DFT (r2SCAN) predicts that MoV$_{2}$ (P-3m1) (spin-orbit: if heavy) has an Allen-Dynes logarithmic average frequency ω$_{ln}$ (r2SCAN, any SOC correction included) of 23.3 meV, a r2SCAN London penetration depth λ$_{L}$ in the clean limit, including any SOC correction of 42 nm, a ξ$_{0}$ (clean limit, r2SCAN + any SOC correction) of 117 nm, a r2SCAN pairing gap variation over the Fermi surface, with spin-orbit correction if any of 40 % and a λ⟨ω²⟩ (r2SCAN, with any SOC correction) of 392 meV². DFT (r2SCAN) gives Rh$_{9}$La$_{3}$SiB$_{5}$ (P-6m2) (spin-orbit: if heavy) an Allen-Dynes logarithmic average frequency ω$_{ln}$ (r2SCAN, any SOC correction included) of 16.6 meV, a r2SCAN London penetration depth λ$_{L}$ in the clean limit, including any SOC correction of 54 nm, a ξ$_{0}$ (clean limit, r2SCAN + any SOC correction) of 499 nm, a r2SCAN pairing gap variation over the Fermi surface, with spin-orbit correction if any of 58 % and a λ⟨ω²⟩ (r2SCAN, with any SOC correction) of 357 meV². DFT (r2SCAN) predicts that Ti$_{4}$O$_{7}$ (C2/m) (spin-orbit: if heavy) has an Allen-Dynes logarithmic average frequency ω$_{ln}$ (r2SCAN, any SOC correction included) of 28.9 meV, a r2SCAN London penetration depth λ$_{L}$ in the clean limit, including any SOC correction of 108 nm, a ξ$_{0}$ (clean limit, r2SCAN + any SOC correction) of 203 nm, a r2SCAN pairing gap variation over the Fermi surface, with spin-orbit correction if any of 170 % and a λ⟨ω²⟩ (r2SCAN, with any SOC correction) of 606 meV². DFT (r2SCAN) gives Be$_{7}$Pd$_{4}$Si (P-3m1) (spin-orbit: if heavy) an Allen-Dynes logarithmic average frequency ω$_{ln}$ (r2SCAN, any SOC correction included) of 17.8 meV, a r2SCAN London penetration depth λ$_{L}$ in the clean limit, including any SOC correction of 53 nm, a ξ$_{0}$ (clean limit, r2SCAN + any SOC correction) of 471 nm, a r2SCAN pairing gap variation over the Fermi surface, with spin-orbit correction if any of 59 % and a λ⟨ω²⟩ (r2SCAN, with any SOC correction) of 619 meV². DFT (r2SCAN) gives Tc$_{8}$Zr$_{3}$Mg (P3m1) (spin-orbit: if heavy) an Allen-Dynes logarithmic average frequency ω$_{ln}$ (r2SCAN, any SOC correction included) of 14.8 meV, a r2SCAN London penetration depth λ$_{L}$ in the clean limit, including any SOC correction of 86 nm, a ξ$_{0}$ (clean limit) of 13 nm, a r2SCAN pairing gap variation over the Fermi surface, with spin-orbit correction if any of 26 % and a λ⟨ω²⟩ (r2SCAN, with any SOC correction) of 332 meV². DFT (r2SCAN) predicts that CuNi$_{2}$Ba$_{2}$ (P-3m1) (spin-orbit: if heavy) has an Allen-Dynes logarithmic average frequency ω$_{ln}$ (r2SCAN, any SOC correction included) of 7.9 meV and a λ⟨ω²⟩ of 27 meV². DFT (r2SCAN) gives Ag$_{2}$Cs$_{3}$ (C2/m) (spin-orbit: if heavy) an Allen-Dynes logarithmic average frequency ω$_{ln}$ (r2SCAN, any SOC correction included) of 2.9 meV and a λ⟨ω²⟩ (r2SCAN, with any SOC correction) of 4 meV². DFT (r2SCAN) predicts that Ru$_{2}$Fe$_{7}$Si$_{9}$ (P-3m1) (spin-orbit: if heavy) has an Allen-Dynes logarithmic average frequency ω$_{ln}$ (r2SCAN, any SOC correction included) of 19.1 meV and a λ⟨ω²⟩ of 67 meV². DFT (r2SCAN) predicts that MoNbN (I4$_{1}$md) (spin-orbit: if heavy) has an Allen-Dynes logarithmic average frequency ω$_{ln}$ (r2SCAN, any SOC correction included) of 24.3 meV, a r2SCAN London penetration depth λ$_{L}$ in the clean limit, including any SOC correction of 77 nm, a ξ$_{0}$ (clean limit, r2SCAN + any SOC correction) of 260 nm, a r2SCAN pairing gap variation over the Fermi surface, with spin-orbit correction if any of 123 % and a λ⟨ω²⟩ (r2SCAN, with any SOC correction) of 497 meV². DFT (r2SCAN) gives Pd$_{2}$Nb$_{7}$Li$_{3}$ (P4/mmm) (spin-orbit: if heavy) an Allen-Dynes logarithmic average frequency ω$_{ln}$ (r2SCAN, any SOC correction included) of 14.1 meV, a r2SCAN London penetration depth λ$_{L}$ in the clean limit, including any SOC correction of 58 nm, a ξ$_{0}$ (clean limit, r2SCAN + any SOC correction) of 48 nm, a r2SCAN pairing gap variation over the Fermi surface, with spin-orbit correction if any of 59 %, a λ⟨ω²⟩ (r2SCAN, with any SOC correction) of 270 meV² and a B$_{c}$(0 K) of 90 mT. DFT (r2SCAN) predicts that Mg$_{2}$YLa$_{2}$ (R-3m) (spin-orbit: if heavy) has an Allen-Dynes logarithmic average frequency ω$_{ln}$ (r2SCAN, any SOC correction included) of 9.5 meV, a r2SCAN London penetration depth λ$_{L}$ in the clean limit, including any SOC correction of 81 nm, a ξ$_{0}$ (clean limit, r2SCAN + any SOC correction) of 391 nm and a λ⟨ω²⟩ (r2SCAN, with any SOC correction) of 78 meV². DFT (r2SCAN) predicts that Ti6Ru6AsP5 (P-62m) (spin-orbit: if heavy) has an Allen-Dynes logarithmic average frequency ω$_{ln}$ (r2SCAN, any SOC correction included) of 15.9 meV, a r2SCAN London penetration depth λ$_{L}$ in the clean limit, including any SOC correction of 150 nm, a ξ$_{0}$ (clean limit, r2SCAN + any SOC correction) of 2 nm, a r2SCAN pairing gap variation over the Fermi surface, with spin-orbit correction if any of 23 % and a λ⟨ω²⟩ (r2SCAN, with any SOC correction) of 839 meV².